First-principles data

formula, symmetry, system, functional, result
orthorhombic B2 C1 Nd1, Pbam, -, "phonons alone in r²SCAN, at 300 K", r2SCAN electron mean free path at 300 K 7.7 nm
monoclinic Bi1 O6 Re2, C2/c, -, DFT (PBEsol), room-temperature resistivity 39.4 uOhm cm
monoclinic Hf1 O3 Rb2, P2_1, -, r²SCAN0, calculated smallest direct gap 5.53 eV; mass density 5.11 g/cm^3; E_compound − E_competing phases 79 meV/atom
BaMg2Bi2, Pnma, "temperature: 600, bands: hse06, carriers: electrons, doping: 19", perturbation theory (r²SCAN), electronic contribution to the dielectric constant as entered in AMSET 11.5
RbZnBrCl2, Pnma, -, r2SCAN meta-GGA, bulk modulus 13 GPa
ScGaSi, Cmcm, -, DFT (PBEsol), magnetization M 0.00 μB per atom
orthorhombic Hf2 O13 Sn4 Ta2, C222_1, -, HSE06 hybrid DFT, calculated smallest direct gap 2.36 eV
tetragonal Ca1 Sn4 Te5, I4/m, temperature: 300, "derived from AMSET without the carriers' screening of phonons (r²SCAN's bands fitted to HSE06's, with spin-orbit coupling), and from the phonons' Boltzmann equation (r²SCAN+rVV10)", "ZT_max (p-type, T = 600 K, κph scaled from 300 K) 1.91"
Na2BiInSe4, P2/c, (121) surface, r2SCAN meta-GGA, surface energy σ 0.24 J/m^2
Ba12CoHf10NbO36, R3m, -, r²SCAN+rVV10, ΔHf -3.55 eV per atom
monoclinic B1 Cd1 Na1 Se3(010), Cc, -, r²SCAN+rVV10, surface energy σ 0.52 J/m^2
orthorhombic S2 Se1 Sr1 Zr1, Pnma, -, "r²SCANh, of the electrons alone, at long wavelengths", double refraction 0.192; n 2.806
trigonal Al1 Ca1 N8 Zr6, P3m1, -, r2SCAN meta-GGA, spectral width of the transparent region above the lowest plasmon frequency 0.34 eV; width of the spectral range with hyperbolic behavior 0.43 eV; C* 77; CIE L* 90; CIELAB a* -5; CIELAB yellow-blue coordinate b* 76
rhombohedral Ru4 Sb9 Te3 Tl1, R3, -, r2SCAN meta-GGA, ΔHf -0.29 eV per atom
orthorhombic As1 B2 P1, Pna2_1, -, r2SCAN meta-GGA, magnetization M 0.00 μB per atom
triclinic Dy4 Ge1 Mg2 O12 Zr1, P-1, -, r2SCAN meta-GGA, mass density 7.57 g/cm^3; E_compound − E_competing phases 32 meV/atom